DFT results

Within r²SCAN, the (104) surface of Ba2CuF6 (I4/mmm) (ending in 1.5 F (out of CuF6) over Ba, CuF4.5 (out of CuF6) and Ba, from the bulk band edges) is found to have an electron affinity of 4.69 eV.
Within r2SCAN with HSE06 band edges, Ta_Y in yttrium tantalum oxide (Y3TaO7) (C222_1) (site 8c at 0.23 0.27 0.26, in the growth that favours it most) (remark: further charges may be stable) is found to have a formation energy with Fermi level at valence band top (charge +2) of -6.37 eV, a formation energy with Fermi level at valence band top (charge +1) of -2.34 eV, a formation energy with Fermi level at valence band top (charge 0) of 1.37 eV, a formation energy with Fermi level at valence band top (charge -1) of 5.80 eV, a formation energy with Fermi level at valence band top (charge -2) of 10.14 eV and a formation energy with Fermi level at valence band top (charge -3) of 14.42 eV.
The (001) facet of cesium iodide (CsI4) (P2_1/c) (CsI termination above I) was studied in r2SCAN+rVV10, where its surface energy equals 0.16 J/m².
Within r2SCAN+U, the (001) facet of CuFeO(PO4) (Pnma) (2 O termination above Fe, from the bulk band edges) is found to have an electron affinity of 4.91 eV.
V_O in bismuth tantalum oxide (BiTa7O19) (P-6c2) (site 4h at 1/3 2/3 0.17) was studied in r2SCAN with HSE06 band edges (remark: further charges may be stable), where its zero phonon line (hole capture at charge +1) equals 3.13 eV, its relaxation energy (hole capture at charge +1) equals 1.06 eV, its mean phonon energy (hole capture at charge +1) equals 67 meV, its lower bound on the Huang Rhys factor (hole capture at charge +1) equals 15.9, its classical barrier to nonradiative capture (hole capture at charge +1) equals 1.00 eV and its emission peak if radiative (hole capture at charge +1) equals 2.07 eV.
V_H in Ba(ClO3)2·H2O (C2/c) was studied in r2SCAN with HSE06 band edges, where its zero phonon line (electron capture at charge 0) equals 4.09 eV, its relaxation energy (electron capture at charge 0) equals 1.51 eV, its mean phonon energy (electron capture at charge 0) equals 82 meV, its classical barrier to nonradiative capture (electron capture at charge 0) equals 1.10 eV, its emission peak if radiative (electron capture at charge 0) equals 2.58 eV and its emission width at 300 K (electron capture at charge 0) equals 0.87 eV.
Within r2SCAN+rVV10, neutral V_Se in NaCl-type SnSe (Se-rich) is found to have a formation energy of 2.15 eV.
Within r2SCAN with HSE06 band edges, Na_Ca in Ca4(CN2)N2 (Pnma) (site 4c at 0.38 0.25 0.88) is found to have a zero phonon line (electron capture at charge 0) of 1.96 eV, a relaxation energy (electron capture at charge 0) of 0.49 eV, a mean phonon energy (electron capture at charge 0) of 54 meV, a lower bound on the Huang Rhys factor (electron capture at charge 0) of 9.0, a classical barrier to nonradiative capture (electron capture at charge 0) of 1.11 eV and an emission peak if radiative (electron capture at charge 0) of 1.47 eV.
Within r2SCAN+rVV10, a dilute Al dopant in orthorhombic PdSe2 (remark: it replaces Pd) is found to have a heat of solution at saturation of 1.52 eV and a change of volume of 0.9 Å³ per solute atom.
Within r²SCAN, the random-alloy phase of NbxV1−xAl3 (x = 0.75) (I4/mmm) is found to have a formation energy of -0.44 eV per atom.
Within r2SCAN on a learned potential's paths, interstitial Zn diffusion in zinc indium gallium oxide (Zn4InGaO7) (P6_3/mmc) (ion charge: 2, path: the easiest) is found to have a migration barrier of 0.86 eV.
Within r2SCAN+rVV10 with HSE06 band edges, Zn_Se in magnesium zinc selenide (MgZnSe2) (R3m) (site 3a at 0 0 0.13, in the growth that favours it most) is found to have a formation energy with Fermi level in mid gap of 2.58 eV.